Relaxed structures from a DFT study of Ni on Fe's site at the 1/2⟨111⟩ edge dislocation in Fe (Im-3m)

They can include metastable forms and reference structures, such as a clean host or a free molecule. Learned potentials proposed many of the starting structures, and made any amorphous part.

The defect in the dipole's cell (Fe413Ni, net moment 945.6 μB), relaxed in RPBE with the first 233 atoms held:
414
Lattice="28.8571 0 0 0.4601 24.302 -2.3368 0 0 7.0104" pbc="T T T"
Fe 3.03 15.437 -1.166
Fe 10.342 15.411 -1.198
Fe 5.468 15.49 -1.177
Fe 7.91 15.481 -1.188
Fe 2.925 19.487 -1.174
Fe 5.448 19.534 -1.18
Fe 7.968 19.529 -1.183
Fe 10.491 19.472 -1.189
Fe 29.063 23.362 -1.181
Fe 2.821 23.474 -1.182
Fe 5.424 23.541 -1.181
Fe 8.023 23.536 -1.177
Fe 10.628 23.46 -1.176
Fe 2.915 5.142 -0.064
Fe 28.783 9.1 -0.054
Fe 2.311 9.251 -0.061
Fe 26.78 0.944 -0.008
Fe 13.74 0.964 -0.013
Fe 0.549 1.071 -0.01
Fe 11.109 1.099 -0.01
Fe 3.186 1.189 -0.013
Fe 5.828 1.248 -0.012
Fe 8.47 1.211 -0.008
Fe 16.495 4.833 -0.001
Fe 19.018 4.776 -0.006
Fe 21.538 4.771 -0.01
Fe 24.061 4.819 -0.016
Fe 13.961 4.927 0.011
Fe 26.592 4.905 -0.027
Fe 0.289 5.014 -0.045
Fe 11.392 5.044 0.03
Fe 5.758 5.228 -0.026
Fe 8.711 5.183 0.043
Fe 14.227 9.005 0.023
Fe 11.831 9.144 0.037
Fe 9.452 9.302 0.034
Fe 4.689 9.391 -0.038
Fe 7.072 9.419 0.002
Fe 2.25 13.361 -0.005
Fe 4.665 13.447 -0.009
Fe 9.506 13.398 -0.017
Fe 7.088 13.461 -0.014
Fe 2.163 17.444 0.007
Fe 4.634 17.507 -0.006
Fe 7.11 17.518 -0.016
Fe 9.582 17.476 -0.026
Fe 2.012 21.458 -0.012
Fe 4.582 21.529 -0.014
Fe 7.143 21.545 -0.011
Fe 9.708 21.5 -0.01
Fe 3.989 7.301 1.024
Fe 23.175 6.814 1.149
Fe 25.643 6.891 1.134
Fe 28.095 6.998 1.107
Fe 1.65 7.131 1.064
Fe 1.472 11.263 1.141
Fe 3.871 11.389 1.146
Fe 8.722 15.464 1.146
Fe 18.134 2.784 1.157
Fe 20.696 2.759 1.159
Fe 23.259 2.795 1.161
Fe 15.561 2.864 1.159
Fe 25.834 2.881 1.157
Fe 12.964 2.98 1.162
Fe 28.434 2.996 1.153
Fe 2.218 3.128 1.152
Fe 10.323 3.118 1.163
Fe 4.911 3.227 1.159
Fe 7.631 3.224 1.157
Fe 18.226 6.809 1.169
Fe 20.7 6.785 1.16
Fe 15.76 6.883 1.184
Fe 13.311 6.99 1.209
Fe 6.277 7.383 1.156
Fe 11.085 11.263 1.173
Fe 6.279 11.443 1.156
Fe 8.687 11.389 1.167
Fe 3.842 15.461 1.167
Fe 6.282 15.494 1.156
Fe 3.766 19.508 1.161
Fe 6.288 19.538 1.156
Fe 8.808 19.515 1.152
Fe 1.079 23.402 1.155
Fe 11.499 23.423 1.161
Fe 3.69 23.502 1.155
Fe 6.29 23.548 1.157
Fe 8.89 23.518 1.16
Fe 10.902 7.126 1.251
Fe 8.564 7.299 1.29
Fe 14.614 0.921 2.323
Fe 27.654 0.986 2.328
Fe 1.427 1.114 2.326
Fe 11.988 1.054 2.325
Fe 4.066 1.218 2.324
Fe 6.708 1.246 2.328
Fe 9.35 1.18 2.329
Fe 17.337 4.809 2.334
Fe 19.858 4.768 2.329
Fe 22.378 4.782 2.325
Fe 24.903 4.844 2.318
Fe 14.808 4.893 2.343
Fe 27.439 4.939 2.305
Fe 1.152 5.053 2.284
Fe 3.833 5.187 2.271
Fe 6.786 5.226 2.34
Fe 27.182 9.01 2.294
Fe 0.723 9.148 2.278
Fe 3.103 9.303 2.28
Fe 5.483 9.419 2.311
Fe 3.054 13.396 2.331
Fe 7.895 13.448 2.322
Fe 10.309 13.363 2.319
Fe 5.472 13.461 2.327
Fe 2.986 17.47 2.34
Fe 5.46 17.516 2.328
Fe 7.935 17.51 2.319
Fe 10.404 17.451 2.306
Fe 2.87 21.486 2.324
Fe 5.436 21.541 2.324
Fe 7.997 21.536 2.327
Fe 10.565 21.472 2.327
Fe 12.255 5.003 2.36
Fe 9.629 5.136 2.378
Fe 12.627 9.095 2.37
Fe 10.243 9.249 2.376
Fe 7.866 9.39 2.351
Fe 28.905 7.039 3.431
Fe 2.44 7.182 3.382
Fe 4.756 7.35 3.377
Fe 16.42 2.832 3.494
Fe 18.988 2.769 3.494
Fe 21.55 2.764 3.497
Fe 24.116 2.819 3.496
Fe 13.833 2.939 3.498
Fe 26.697 2.917 3.492
Fe 0.451 3.039 3.488
Fe 11.209 3.071 3.5
Fe 3.111 3.171 3.49
Fe 5.817 3.244 3.495
Fe 8.532 3.199 3.496
Fe 19.05 6.795 3.502
Fe 21.525 6.789 3.493
Fe 23.999 6.835 3.481
Fe 16.581 6.854 3.515
Fe 26.463 6.924 3.462
Fe 14.125 6.951 3.536
Fe 11.882 11.214 3.51
Fe 2.27 11.309 3.478
Fe 4.673 11.418 3.485
Fe 7.082 11.437 3.497
Fe 9.487 11.352 3.507
Fe 2.22 15.408 3.512
Fe 9.533 15.44 3.479
Fe 4.654 15.479 3.5
Fe 7.096 15.491 3.49
Fe 2.083 19.462 3.503
Fe 4.607 19.524 3.496
Fe 7.127 19.537 3.492
Fe 9.649 19.496 3.487
Fe 1.951 23.44 3.492
Fe 12.372 23.383 3.498
Fe 4.557 23.525 3.493
Fe 7.157 23.547 3.496
Fe 9.758 23.492 3.498
Fe 11.698 7.077 3.571
Fe 9.333 7.237 3.621
Fe 7.034 7.377 3.561
Fe 28.29 4.976 4.635
Fe 2.024 5.096 4.615
Fe 4.773 5.219 4.62
Fe 27.984 9.053 4.625
Fe 1.518 9.198 4.612
Fe 3.895 9.351 4.624
Fe 25.907 0.903 4.666
Fe 12.864 1.009 4.661
Fe 28.53 1.028 4.664
Fe 10.23 1.141 4.664
Fe 2.307 1.154 4.661
Fe 4.947 1.239 4.66
Fe 7.589 1.234 4.666
Fe 18.177 4.79 4.668
Fe 20.698 4.767 4.664
Fe 23.219 4.798 4.66
Fe 15.652 4.861 4.676
Fe 25.747 4.873 4.651
Fe 13.11 4.964 4.69
Fe 10.52 5.088 4.71
Fe 7.771 5.216 4.704
Fe 13.426 9.048 4.701
Fe 11.036 9.196 4.713
Fe 6.278 9.429 4.661
Fe 8.66 9.35 4.698
Fe 1.448 13.322 4.671
Fe 11.11 13.323 4.654
Fe 3.859 13.425 4.666
Fe 8.701 13.426 4.658
Fe 6.28 13.466 4.662
Fe 3.81 17.491 4.672
Fe 6.285 17.52 4.662
Fe 8.759 17.496 4.652
Fe 1.152 21.425 4.664
Fe 11.425 21.441 4.663
Fe 3.726 21.51 4.661
Fe 6.29 21.546 4.662
Fe 8.852 21.521 4.665
Fe 3.219 7.24 5.703
Fe 17.278 2.805 5.83
Fe 19.842 2.76 5.832
Fe 22.404 2.776 5.834
Fe 24.974 2.848 5.832
Fe 14.699 2.899 5.833
Fe 12.089 3.024 5.836
Fe 27.563 2.955 5.827
Fe 1.332 3.083 5.825
Fe 4.009 3.205 5.829
Fe 6.725 3.243 5.831
Fe 9.43 3.163 5.835
Fe 17.403 6.829 5.847
Fe 19.875 6.787 5.836
Fe 22.351 6.799 5.826
Fe 24.822 6.861 5.813
Fe 27.28 6.96 5.791
Fe 0.853 7.084 5.754
Fe 5.519 7.377 5.761
Fe 0.674 11.216 5.814
Fe 10.287 11.309 5.845
Fe 3.07 11.352 5.816
Fe 5.476 11.437 5.826
Fe 7.885 11.418 5.837
Fe 14.941 6.915 5.864
Fe 12.502 7.032 5.894
Fe 10.112 7.178 5.942
Fe 7.797 7.349 5.946
Fe 19.912 14.88 -1.19
Fe 17.533 15.008 -1.226
Fe 15.153 15.161 -1.225
Fe 0.607 15.337 -1.153
Fe 12.757 15.299 -1.211
Fe 18.249 19.135 -1.219
Fe 21.225 19.065 -1.166
Fe 15.584 19.264 -1.217
Fe 0.395 19.401 -1.163
Fe 13.023 19.377 -1.2
Fe 18.517 23.092 -1.182
Fe 21.159 23.054 -1.178
Fe 23.8 23.116 -1.178
Fe 15.876 23.207 -1.178
Fe 26.437 23.236 -1.181
Fe 13.245 23.34 -1.176
Fe 22.3 14.912 -1.149
Fe 24.673 15.059 -1.128
Fe 27.06 15.207 -1.136
Fe 24.074 19.17 -1.13
Fe 26.7 19.294 -1.145
Fe 19.187 16.96 -0.13
Fe 16.872 17.129 -0.121
Fe 14.481 17.273 -0.072
Fe 16.359 0.845 -0.013
Fe 18.964 0.767 -0.012
Fe 21.562 0.763 -0.009
Fe 24.165 0.832 -0.008
Fe 19.075 8.823 -0.002
Fe 21.517 8.813 -0.013
Fe 16.642 8.893 0.009
Fe 23.955 8.868 -0.024
Fe 26.379 8.969 -0.037
Fe 19.095 12.876 -0.011
Fe 21.509 12.867 -0.009
Fe 16.696 12.995 -0.024
Fe 23.916 12.953 0.003
Fe 14.305 13.139 -0.025
Fe 26.311 13.091 0.006
Fe 28.706 13.234 0
Fe 11.911 13.28 -0.021
Fe 28.563 17.346 0.029
Fe 12.043 17.389 -0.043
Fe 17.552 21.147 -0.01
Fe 20.264 21.054 -0.011
Fe 22.98 21.103 -0.01
Fe 25.657 21.226 -0.007
Fe 14.894 21.282 -0.014
Fe 12.286 21.405 -0.012
Fe 28.281 21.351 -0.007
Fe 21.469 16.918 0.074
Fe 23.768 17.07 0.114
Fe 26.135 17.224 0.065
Fe 27.935 11.119 1.144
Fe 18.326 14.958 1.119
Fe 15.948 15.11 1.108
Fe 13.558 15.256 1.121
Fe 11.149 15.378 1.135
Fe 19.212 19.091 1.128
Fe 16.462 19.219 1.114
Fe 13.873 19.341 1.131
Fe 11.333 19.444 1.145
Fe 20.705 10.834 1.16
Fe 18.283 10.876 1.165
Fe 23.127 10.878 1.153
Fe 15.874 10.981 1.168
Fe 25.537 10.984 1.15
Fe 13.477 11.117 1.172
Fe 20.707 14.868 1.16
Fe 23.088 14.958 1.2
Fe 25.467 15.109 1.209
Fe 27.859 15.252 1.195
Fe 1.413 15.374 1.179
Fe 22.219 19.088 1.19
Fe 24.966 19.213 1.203
Fe 27.555 19.331 1.184
Fe 1.24 19.433 1.169
Fe 19.398 23.068 1.155
Fe 22.039 23.065 1.161
Fe 16.755 23.165 1.158
Fe 24.681 23.154 1.157
Fe 14.121 23.296 1.161
Fe 27.314 23.279 1.155
Fe 19.947 16.918 2.247
Fe 17.649 17.071 2.202
Fe 17.229 0.812 2.323
Fe 19.83 0.757 2.326
Fe 22.428 0.779 2.329
Fe 25.036 0.866 2.329
Fe 19.888 8.812 2.332
Fe 22.331 8.825 2.321
Fe 17.451 8.864 2.343
Fe 24.765 8.897 2.309
Fe 19.903 12.867 2.328
Fe 22.317 12.877 2.33
Fe 17.496 12.952 2.315
Fe 24.717 12.996 2.342
Fe 15.102 13.091 2.312
Fe 27.109 13.139 2.341
Fe 12.709 13.235 2.315
Fe 0.648 13.279 2.335
Fe 15.284 17.228 2.25
Fe 12.859 17.353 2.286
Fe 18.452 21.108 2.326
Fe 21.169 21.052 2.328
Fe 23.88 21.141 2.326
Fe 15.775 21.236 2.323
Fe 26.538 21.27 2.33
Fe 13.152 21.367 2.323
Fe 29.147 21.389 2.328
Fe 15.03 8.964 2.355
Fe 22.229 16.96 2.449
Fe 24.546 17.127 2.437
Fe 26.939 17.267 2.387
Fe 0.523 17.382 2.357
Fe 16.741 15.059 3.446
Fe 17.353 19.174 3.447
Fe 21.513 10.84 3.495
Fe 16.675 10.941 3.503
Fe 19.089 10.855 3.5
Fe 23.932 10.907 3.49
Fe 26.338 11.027 3.485
Fe 14.275 11.07 3.507
Fe 28.733 11.167 3.479
Fe 19.114 14.911 3.468
Fe 21.502 14.881 3.509
Fe 23.882 15.008 3.544
Fe 14.356 15.21 3.452
Fe 26.263 15.159 3.542
Fe 11.955 15.34 3.467
Fe 28.66 15.296 3.526
Fe 20.206 19.066 3.486
Fe 23.18 19.132 3.536
Fe 14.727 19.303 3.462
Fe 25.843 19.256 3.533
Fe 12.177 19.412 3.478
Fe 28.406 19.367 3.516
Fe 17.636 23.125 3.494
Fe 20.278 23.055 3.494
Fe 22.92 23.086 3.497
Fe 25.56 23.194 3.494
Fe 14.999 23.251 3.497
Fe 28.19 23.321 3.492
Fe 18.421 17.026 4.533
Fe 25.573 8.931 4.641
Fe 15.9 13.043 4.648
Fe 13.508 13.187 4.65
Fe 16.079 17.182 4.573
Fe 13.671 17.315 4.613
Fe 11.224 17.421 4.637
Fe 18.097 0.786 4.66
Fe 20.695 0.755 4.664
Fe 23.296 0.802 4.666
Fe 15.487 0.882 4.66
Fe 18.262 8.84 4.676
Fe 20.703 8.81 4.665
Fe 23.144 8.843 4.654
Fe 15.835 8.926 4.687
Fe 18.299 12.917 4.654
Fe 20.706 12.857 4.665
Fe 23.113 12.918 4.675
Fe 25.513 13.044 4.68
Fe 27.906 13.187 4.676
Ni 20.708 16.877 4.666
Fe 27.749 17.308 4.713
Fe 1.342 17.415 4.687
Fe 19.358 21.069 4.661
Fe 22.075 21.065 4.666
Fe 16.66 21.189 4.661
Fe 24.772 21.181 4.666
Fe 14.02 21.326 4.659
Fe 27.412 21.312 4.668
Fe 22.995 17.026 4.795
Fe 25.339 17.178 4.753
Fe 19.896 10.84 5.835
Fe 17.478 10.905 5.839
Fe 22.321 10.857 5.829
Fe 24.735 10.944 5.825
Fe 15.074 11.024 5.842
Fe 27.137 11.072 5.82
Fe 12.679 11.165 5.847

The defect in the dipole's cell (Fe413Ni, net moment 945.6 μB), relaxed in RPBE with the first 234 atoms held:
414
Lattice="28.8571 0 0 0.4601 24.302 -2.3368 0 0 7.0104" pbc="T T T"
Fe 3.03 15.437 -1.166
Fe 10.342 15.411 -1.198
Fe 5.468 15.49 -1.177
Fe 7.91 15.481 -1.188
Fe 2.925 19.487 -1.174
Fe 5.448 19.534 -1.18
Fe 7.968 19.529 -1.183
Fe 10.491 19.472 -1.189
Fe 13.246 23.34 -1.177
Fe 29.063 23.362 -1.181
Fe 2.821 23.474 -1.182
Fe 5.424 23.541 -1.181
Fe 8.023 23.536 -1.177
Fe 10.628 23.46 -1.176
Fe 2.915 5.142 -0.064
Fe 28.783 9.1 -0.054
Fe 2.311 9.251 -0.061
Fe 26.78 0.944 -0.008
Fe 13.74 0.964 -0.013
Fe 0.549 1.071 -0.01
Fe 11.109 1.099 -0.01
Fe 3.186 1.189 -0.013
Fe 5.828 1.248 -0.012
Fe 8.47 1.211 -0.008
Fe 16.495 4.833 -0.001
Fe 19.018 4.776 -0.006
Fe 21.538 4.771 -0.01
Fe 24.061 4.819 -0.016
Fe 13.961 4.927 0.011
Fe 26.592 4.905 -0.027
Fe 0.289 5.014 -0.045
Fe 11.392 5.044 0.03
Fe 5.758 5.228 -0.026
Fe 8.711 5.183 0.043
Fe 14.227 9.005 0.023
Fe 11.831 9.144 0.037
Fe 9.452 9.302 0.034
Fe 4.689 9.391 -0.038
Fe 7.072 9.419 0.002
Fe 11.911 13.28 -0.021
Fe 2.25 13.361 -0.005
Fe 4.665 13.447 -0.009
Fe 9.506 13.398 -0.017
Fe 7.088 13.461 -0.014
Fe 4.634 17.507 -0.006
Fe 7.11 17.518 -0.016
Fe 9.582 17.476 -0.026
Fe 12.287 21.405 -0.013
Fe 2.012 21.458 -0.012
Fe 4.582 21.529 -0.014
Fe 7.143 21.545 -0.011
Fe 9.708 21.5 -0.01
Fe 3.989 7.301 1.024
Fe 23.175 6.814 1.149
Fe 25.643 6.891 1.134
Fe 28.095 6.998 1.107
Fe 1.65 7.131 1.064
Fe 1.472 11.263 1.141
Fe 3.871 11.389 1.146
Fe 11.15 15.378 1.134
Fe 8.722 15.464 1.146
Fe 11.333 19.443 1.145
Fe 18.134 2.784 1.157
Fe 20.696 2.759 1.159
Fe 23.259 2.795 1.161
Fe 15.561 2.864 1.159
Fe 25.834 2.881 1.157
Fe 12.964 2.98 1.162
Fe 28.434 2.996 1.153
Fe 2.218 3.128 1.152
Fe 10.323 3.118 1.163
Fe 4.911 3.227 1.159
Fe 7.631 3.224 1.157
Fe 18.226 6.809 1.169
Fe 20.7 6.785 1.16
Fe 15.76 6.883 1.184
Fe 13.311 6.99 1.209
Fe 6.277 7.383 1.156
Fe 11.085 11.263 1.173
Fe 6.279 11.443 1.156
Fe 8.687 11.389 1.167
Fe 3.842 15.461 1.167
Fe 6.282 15.494 1.156
Fe 3.766 19.508 1.161
Fe 6.288 19.538 1.156
Fe 8.808 19.515 1.152
Fe 1.079 23.402 1.155
Fe 11.499 23.423 1.161
Fe 3.69 23.502 1.155
Fe 6.29 23.548 1.157
Fe 8.89 23.518 1.16
Fe 10.902 7.126 1.251
Fe 8.564 7.299 1.29
Fe 14.614 0.921 2.323
Fe 27.654 0.986 2.328
Fe 1.427 1.114 2.326
Fe 11.988 1.054 2.325
Fe 4.066 1.218 2.324
Fe 6.708 1.246 2.328
Fe 9.35 1.18 2.329
Fe 17.337 4.809 2.334
Fe 19.858 4.768 2.329
Fe 22.378 4.782 2.325
Fe 24.903 4.844 2.318
Fe 14.808 4.893 2.343
Fe 27.439 4.939 2.305
Fe 1.152 5.053 2.284
Fe 3.833 5.187 2.271
Fe 6.786 5.226 2.34
Fe 0.723 9.148 2.278
Fe 3.103 9.303 2.28
Fe 5.483 9.419 2.311
Fe 3.054 13.396 2.331
Fe 7.895 13.448 2.322
Fe 10.309 13.363 2.319
Fe 5.472 13.461 2.327
Fe 2.986 17.47 2.34
Fe 5.46 17.516 2.328
Fe 7.935 17.51 2.319
Fe 10.404 17.451 2.306
Fe 2.87 21.486 2.324
Fe 5.436 21.541 2.324
Fe 7.997 21.536 2.327
Fe 10.565 21.472 2.327
Fe 12.255 5.003 2.36
Fe 9.629 5.136 2.378
Fe 15.03 8.964 2.354
Fe 12.627 9.095 2.37
Fe 10.243 9.249 2.376
Fe 7.866 9.39 2.351
Fe 28.905 7.039 3.431
Fe 2.44 7.182 3.382
Fe 4.756 7.35 3.377
Fe 16.42 2.832 3.494
Fe 18.988 2.769 3.494
Fe 21.55 2.764 3.497
Fe 24.116 2.819 3.496
Fe 13.833 2.939 3.498
Fe 26.697 2.917 3.492
Fe 0.451 3.039 3.488
Fe 11.209 3.071 3.5
Fe 3.111 3.171 3.49
Fe 5.817 3.244 3.495
Fe 8.532 3.199 3.496
Fe 19.05 6.795 3.502
Fe 21.525 6.789 3.493
Fe 23.999 6.835 3.481
Fe 16.581 6.854 3.515
Fe 26.463 6.924 3.462
Fe 14.125 6.951 3.536
Fe 11.882 11.214 3.51
Fe 2.27 11.309 3.478
Fe 4.673 11.418 3.485
Fe 7.082 11.437 3.497
Fe 9.487 11.352 3.507
Fe 9.533 15.44 3.479
Fe 4.654 15.479 3.5
Fe 7.096 15.491 3.49
Fe 4.607 19.524 3.496
Fe 7.127 19.537 3.492
Fe 9.649 19.496 3.487
Fe 1.951 23.44 3.492
Fe 12.372 23.383 3.498
Fe 4.557 23.525 3.493
Fe 7.157 23.547 3.496
Fe 9.758 23.492 3.498
Fe 11.698 7.077 3.571
Fe 9.333 7.237 3.621
Fe 7.034 7.377 3.561
Fe 28.29 4.976 4.635
Fe 2.024 5.096 4.615
Fe 4.773 5.219 4.62
Fe 27.984 9.053 4.625
Fe 1.518 9.198 4.612
Fe 3.895 9.351 4.624
Fe 11.225 17.422 4.637
Fe 15.487 0.881 4.66
Fe 12.864 1.009 4.661
Fe 28.53 1.028 4.664
Fe 10.23 1.141 4.664
Fe 2.307 1.154 4.661
Fe 4.947 1.239 4.66
Fe 7.589 1.234 4.666
Fe 18.177 4.79 4.668
Fe 20.698 4.767 4.664
Fe 23.219 4.798 4.66
Fe 15.652 4.861 4.676
Fe 25.747 4.873 4.651
Fe 13.11 4.964 4.69
Fe 10.52 5.088 4.71
Fe 7.771 5.216 4.704
Fe 13.426 9.048 4.701
Fe 11.036 9.196 4.713
Fe 6.278 9.429 4.661
Fe 8.66 9.35 4.698
Fe 11.11 13.323 4.654
Fe 3.859 13.425 4.666
Fe 8.701 13.426 4.658
Fe 6.28 13.466 4.662
Fe 3.81 17.491 4.672
Fe 6.285 17.52 4.662
Fe 8.759 17.496 4.652
Fe 11.425 21.441 4.663
Fe 3.726 21.51 4.661
Fe 6.29 21.546 4.662
Fe 8.852 21.521 4.665
Fe 3.219 7.24 5.703
Fe 17.278 2.805 5.83
Fe 19.842 2.76 5.832
Fe 22.404 2.776 5.834
Fe 24.974 2.848 5.832
Fe 14.699 2.899 5.833
Fe 12.089 3.024 5.836
Fe 27.563 2.955 5.827
Fe 1.332 3.083 5.825
Fe 4.009 3.205 5.829
Fe 6.725 3.243 5.831
Fe 9.43 3.163 5.835
Fe 17.403 6.829 5.847
Fe 19.875 6.787 5.836
Fe 22.351 6.799 5.826
Fe 24.822 6.861 5.813
Fe 27.28 6.96 5.791
Fe 0.853 7.084 5.754
Fe 5.519 7.377 5.761
Fe 12.679 11.165 5.846
Fe 10.287 11.309 5.845
Fe 3.07 11.352 5.816
Fe 5.476 11.437 5.826
Fe 7.885 11.418 5.837
Fe 14.941 6.915 5.864
Fe 12.502 7.032 5.894
Fe 10.112 7.178 5.942
Fe 7.797 7.349 5.946
Fe 19.91 14.885 -1.195
Fe 22.299 14.909 -1.152
Fe 17.535 15.009 -1.225
Fe 15.155 15.163 -1.226
Fe 0.608 15.336 -1.153
Fe 12.759 15.3 -1.212
Fe 18.254 19.131 -1.231
Fe 21.21 19.067 -1.17
Fe 15.586 19.262 -1.22
Fe 0.395 19.402 -1.163
Fe 13.023 19.377 -1.201
Fe 18.513 23.095 -1.18
Fe 21.155 23.055 -1.178
Fe 23.797 23.115 -1.177
Fe 15.875 23.208 -1.178
Fe 26.435 23.235 -1.181
Fe 24.678 15.055 -1.126
Fe 27.063 15.205 -1.136
Fe 24.077 19.171 -1.134
Fe 26.701 19.295 -1.147
Fe 19.202 16.98 -0.13
Fe 16.877 17.132 -0.118
Fe 14.484 17.273 -0.073
Fe 16.358 0.846 -0.013
Fe 18.963 0.768 -0.012
Fe 21.56 0.763 -0.009
Fe 24.164 0.831 -0.007
Fe 19.074 8.823 -0.002
Fe 21.517 8.813 -0.012
Fe 16.642 8.893 0.009
Fe 23.955 8.866 -0.024
Fe 26.379 8.968 -0.038
Fe 19.1 12.888 -0.017
Fe 21.509 12.863 -0.007
Fe 16.698 12.999 -0.025
Fe 23.914 12.954 0.003
Fe 14.306 13.14 -0.026
Fe 26.312 13.089 0.005
Fe 28.706 13.233 0.001
Ni 21.483 16.887 0.044
Fe 28.567 17.347 0.03
Fe 2.164 17.445 0.008
Fe 12.044 17.388 -0.043
Fe 17.546 21.147 -0.014
Fe 20.254 21.051 -0.015
Fe 22.968 21.09 -0.009
Fe 25.653 21.224 -0.008
Fe 14.891 21.283 -0.016
Fe 28.28 21.352 -0.007
Fe 23.784 17.077 0.117
Fe 26.145 17.223 0.065
Fe 25.537 10.982 1.15
Fe 27.936 11.118 1.144
Fe 18.327 14.963 1.116
Fe 15.95 15.113 1.108
Fe 13.56 15.256 1.12
Fe 19.165 19.102 1.127
Fe 16.451 19.221 1.112
Fe 13.872 19.34 1.13
Fe 20.704 10.835 1.159
Fe 18.282 10.877 1.164
Fe 23.127 10.877 1.154
Fe 15.874 10.982 1.167
Fe 13.477 11.118 1.171
Fe 20.709 14.865 1.16
Fe 23.094 14.949 1.198
Fe 25.469 15.108 1.208
Fe 27.862 15.252 1.195
Fe 1.414 15.374 1.179
Fe 22.2 19.078 1.186
Fe 24.959 19.212 1.203
Fe 27.554 19.331 1.185
Fe 1.24 19.433 1.169
Fe 19.394 23.069 1.154
Fe 22.035 23.062 1.16
Fe 16.753 23.166 1.158
Fe 24.676 23.151 1.158
Fe 14.12 23.297 1.16
Fe 27.312 23.278 1.155
Fe 19.96 16.928 2.243
Fe 17.66 17.076 2.2
Fe 17.227 0.814 2.324
Fe 19.829 0.757 2.326
Fe 22.427 0.778 2.329
Fe 25.034 0.865 2.329
Fe 19.888 8.813 2.332
Fe 22.331 8.824 2.32
Fe 17.451 8.864 2.342
Fe 24.765 8.896 2.309
Fe 27.183 9.009 2.294
Fe 19.898 12.858 2.328
Fe 22.312 12.884 2.331
Fe 17.496 12.954 2.313
Fe 24.717 12.993 2.342
Fe 15.103 13.092 2.31
Fe 27.11 13.138 2.341
Fe 12.71 13.235 2.314
Fe 0.649 13.278 2.335
Fe 15.288 17.229 2.251
Fe 12.861 17.353 2.285
Fe 21.163 21.049 2.322
Fe 18.441 21.113 2.327
Fe 23.87 21.136 2.327
Fe 15.769 21.238 2.322
Fe 26.533 21.268 2.33
Fe 13.15 21.366 2.323
Fe 29.146 21.39 2.328
Fe 22.241 16.947 2.449
Fe 24.555 17.122 2.438
Fe 26.943 17.267 2.39
Fe 0.525 17.382 2.358
Fe 16.744 15.061 3.443
Fe 17.342 19.175 3.444
Fe 21.512 10.838 3.495
Fe 16.675 10.943 3.503
Fe 19.089 10.855 3.5
Fe 23.932 10.905 3.489
Fe 26.338 11.025 3.485
Fe 14.275 11.07 3.507
Fe 28.734 11.166 3.479
Fe 19.122 14.92 3.464
Fe 21.505 14.877 3.509
Fe 23.883 15.002 3.543
Fe 14.359 15.21 3.452
Fe 26.265 15.157 3.543
Fe 11.955 15.341 3.467
Fe 28.662 15.295 3.526
Fe 2.222 15.408 3.512
Fe 20.167 19.076 3.484
Fe 23.142 19.119 3.537
Fe 14.725 19.303 3.461
Fe 25.834 19.254 3.534
Fe 12.176 19.412 3.478
Fe 28.404 19.368 3.515
Fe 2.083 19.462 3.503
Fe 17.632 23.129 3.494
Fe 20.275 23.057 3.492
Fe 22.916 23.085 3.497
Fe 25.557 23.193 3.493
Fe 14.996 23.252 3.497
Fe 28.189 23.321 3.492
Fe 18.426 17.015 4.532
Fe 25.573 8.93 4.641
Fe 15.9 13.045 4.647
Fe 13.508 13.188 4.65
Fe 20.713 16.909 4.636
Fe 16.084 17.182 4.572
Fe 13.674 17.314 4.613
Fe 18.096 0.787 4.66
Fe 20.695 0.755 4.664
Fe 23.295 0.802 4.666
Fe 25.906 0.903 4.666
Fe 18.262 8.841 4.676
Fe 20.702 8.809 4.665
Fe 23.144 8.842 4.654
Fe 15.835 8.927 4.687
Fe 18.297 12.917 4.653
Fe 20.707 12.86 4.667
Fe 23.119 12.905 4.67
Fe 25.516 13.039 4.679
Fe 27.908 13.186 4.676
Fe 1.449 13.321 4.67
Fe 27.752 17.308 4.713
Fe 1.344 17.415 4.687
Fe 19.346 21.083 4.664
Fe 22.066 21.071 4.661
Fe 16.656 21.191 4.659
Fe 24.765 21.18 4.663
Fe 14.019 21.325 4.658
Fe 27.408 21.311 4.666
Fe 1.152 21.426 4.663
Fe 23.005 17.009 4.803
Fe 25.342 17.175 4.759
Fe 19.896 10.842 5.835
Fe 17.478 10.908 5.838
Fe 22.32 10.853 5.83
Fe 24.736 10.941 5.825
Fe 15.074 11.025 5.842
Fe 27.138 11.071 5.82
Fe 0.674 11.215 5.815
